First-principles data

jeppeite (K2Ti6O13)
functional: r2SCAN
stiffness matrix element C11: 148 GPa
stiffness matrix element C12: 92.0 GPa
stiffness matrix element C13: 82.1 GPa
stiffness matrix element C22: 271 GPa
stiffness matrix element C23: 90.3 GPa
stiffness matrix element C33: 268 GPa

In2 Se5 Sn1 in P1, No. 1
functional: r²SCAN+rVV10
stiffness matrix element C45: 0.2 GPa
stiffness matrix element C46: 0.3 GPa
stiffness matrix element C56: -6.6 GPa

Ca3Pd2Zn2As4 in P-3m1
functional: r2SCAN
stiffness matrix element C11: 147 GPa
stiffness matrix element C12: 72.5 GPa
stiffness matrix element C13: 36.4 GPa
stiffness matrix element C33: 95.6 GPa
stiffness matrix element C44: 27.7 GPa
stiffness matrix element C14: -2.8 GPa

Cs3 La1 S6 Y2 in C2/m, No. 12
functional: r²SCAN+rVV10
stiffness matrix element C11: 83.1 GPa
stiffness matrix element C12: 24.9 GPa
stiffness matrix element C13: 26.4 GPa
stiffness matrix element C22: 83.2 GPa
stiffness matrix element C23: 26.4 GPa
stiffness matrix element C33: 85.8 GPa

Sc2PdGe in P21/m
functional: r2SCAN
stiffness matrix element C11: 181 GPa
stiffness matrix element C12: 80.9 GPa
stiffness matrix element C13: 58.6 GPa
stiffness matrix element C22: 178 GPa
stiffness matrix element C23: 81.0 GPa
stiffness matrix element C33: 133 GPa

RuIr5 in Cmmm
functional: r2SCAN
stiffness matrix element C11: 633 GPa
stiffness matrix element C12: 245 GPa
stiffness matrix element C13: 245 GPa
stiffness matrix element C22: 630 GPa
stiffness matrix element C23: 244 GPa
stiffness matrix element C33: 633 GPa

Ba1 Mg2 Zn1 in Cmcm, No. 63
functional: r2SCAN
stiffness matrix element C44: 13.6 GPa
stiffness matrix element C55: 29.4 GPa
stiffness matrix element C66: 20.7 GPa

ZrAg5 in C2/m
functional: r2SCAN
stiffness matrix element C44: 45.0 GPa
stiffness matrix element C55: 30.9 GPa
stiffness matrix element C66: 22.9 GPa
stiffness matrix element C15: -8.7 GPa
stiffness matrix element C25: -8.0 GPa
stiffness matrix element C35: 16.9 GPa